crystal, system, method, remark, result
unsupported (111) nanosheet of 4 cation layers taken from the cubic P-43m polymorph of ZrO2, "bare, held to its symmetry", r2SCAN+rVV10, the same calculation in HSE06 missed its lab check; keeps its phase only while its symmetry is held; the k-mesh can miss a band edge, ionization energy from the bulk VBM at the surface with the higher vacuum level 7.64 eV; bulk-referenced ionization potential on the side with the lower vacuum level 7.57 eV
a free-standing (-101) film of 8 cation layers cut from monoclinic (P21/c) HfO2, "in-plane lattice relaxed, with areas as cut, bare", HSE06 on r2SCAN+rVV10 geometries, not checked against measurements; the k-mesh can miss a band edge, ionization energy averaged over both surfaces 7.87 eV; electron affinity averaged over both surfaces 2.10 eV; calculated E_gap (counting any surface states) 5.76 eV